Computed values

Calculations on a neutral C-site vacancy (VC) in CSi₇ (P4̄m2, tetragonal) (32-atom host supercell, C-rich regime) with SCAN (remark: doubtful: it includes the strain energy of another functional's geometry) yield an E_form of 1.0 eV.
With DFT (PBEsol), we obtain for Cr₂Ni₅Rh (I4/mmm, tetragonal) a density of states within about 0.4 eV of the Fermi energy of 1.244 states/eV per atom, a spin polarization near E_F of 58.18 % and a largest local magnetic moment (spin contribution) of 1.879 μB.
With DFT (r2SCAN), we obtain for S substituting for As (SAs) (site 2 of 3) in Al₅As₆In (P4̄m2, tetragonal) (1 out of 12) a unit cell dimension a of 4.064 Å, a lattice constant c of 17.04 Å, a mean dopant–neighbour distance over the 4 closest atoms of 2.437 Å and a ΔV/V (per-atom volumes) of -1.092 %.
Calculations on Pd3NiSi2Ge2 (Pm) with DFT (PBEsol) yield a mean atomic volume of 15 Å3/atom.
Calculations on Pd substituting for Nb (PdNb) in lithium niobite (LiNbO₂) (1 out of 8) with hybrid DFT (HSE06) (remark: doubtful: the run may have ended in a false, metastable or unconverged electronic or spin state) yield a computed largest gap near E_F of 0.339 eV.
With DFT (r2SCAN), we obtain for the (100) facet of CoFe₇ (I4/mmm, tetragonal) (4.0 Å thick) an E_surf of 2.6 J m-2.
With hybrid DFT (HSE06), we obtain for a neutral Ba vacancy in BaCuAs (P63/mmc) (24-atom cell) (remark: doubtful) a density of states within about 0.4 eV of the Fermi energy of 0.266 states/eV per atom.
With HSE03, we obtain for the (101) facet of CoPtZr₄ (P4/mcc, tetragonal) (6.2 Å thick) a work function of 3.6 eV.
Calculations on C₄Nb₂TaTi (P4/mmm, tetragonal) with MACE-MPA-0 (machine-learned potential) yield a formation enthalpy of -0.7 eV atom⁻¹.
Calculations on Y4N2STe2 (C2/m) with DFT (r2SCAN) yield a harmonic mean of the directional hole effective masses of 0.385 mₑ.
With N12-SX, we obtain for Pt substituting for Al (PtAl) in double perovskite AlO₆Sr₂Ta (Fm3̄m, cubic) (1 out of 4) (remark: doubtful) a cell spin magnetic moment of 1 μB and a largest local magnetic moment (spin contribution) of 0.675 μB.
Calculations on the (001) facet of MgS₂ (Pa3̄, cubic) (15.2 Å thick) with DFT (PBEsol) yield a CBM depth below vacuum of 3.3 eV.
Calculations on the (010) facet of ordered In₀.₅Al₀.₅S (Ima2, orthorhombic) (9.0 Å thick) with mBEEF yield a computed energy band gap of 2.8 eV.
Calculations on HfRhScZn (P4mm, tetragonal) with DFT (r2SCAN) yield a density of states within about 0.4 eV of the Fermi energy of 0.633 states/eV per atom.
Calculations on Hf substituting for Sn (HfSn) in stannite CdCu₂Se₄Sn (1 out of 4) with SCAN+rVV10 yield a computed electronic gap between occupied and empty levels of 0.143 eV.
Calculations on the (100) facet of CdMgSSe (Pmn2₁, orthorhombic) (4.2 Å thick) with HSEsol yield a CBM depth below vacuum of 3.2 eV.
Calculations on the (101̄0) facet of Al₃CuGe₂Mg₃ (P6̄2m, hexagonal) (11.6 Å thick) with AM05 yield a work function of 3.6 eV.
With r2SCAN+D3(BJ)+SOC, we obtain for neutral Bi on the P site (BiP) in BiPTi₂ (P6₃/mmc, hexagonal) (supercell size: 32 atoms, reference: pure elements) (remark: doubtful: it includes the strain energy of another functional's geometry) an E_form of 3.3 eV.
Calculations on AlGa₂Li₃O₆ (Cm, monoclinic) with GW (G0W0 from r2SCAN) yield a computed energy band gap of 3.5 eV.
Calculations on the (112̄0) facet of CGaZr₂ (R3m, rhombohedral) (4.9 Å thick) with HISS yield a computed energy band gap of 0.0 eV.
Calculations on Sb substituting for P (SbP) (next to 4 In) in AlAs₆In₇P₂ (Pmm2, orthorhombic) (1 out of 4) with hybrid DFT (HSE06) yield a computed largest gap near E_F of 0.683 eV and a computed electronic gap between occupied and empty levels of 0.683 eV.
With EAM (force field), we obtain for AuFePt₂ (R3̄m, rhombohedral) a single-crystal elastic constant C44 of 34.94 GPa, a VRH Poisson's ratio of 0.400, a longitudinal acoustic velocity (polycrystalline average) of 3.823 km/s, a shear sound speed (polycrystalline) of 1.558 km/s and a θ_D from the mean sound velocity of 216.0 K.
Calculations on the (311) facet of GaSc₃ (Pm3̄m, cubic) (7.8 Å thick) with PET-OMat-S (machine-learned potential) yield an E_surf of 1.2 J m-2.
Calculations on a neutral As-site vacancy (VAs) (site 1 of 3) in ordered Ga₀.₈Al₀.₂As (I4̄m2, tetragonal) (supercell size: 50 atoms, reference: pure elements) with PET-OMat-S (machine-learned potential) yield an E_form of 3.3 eV.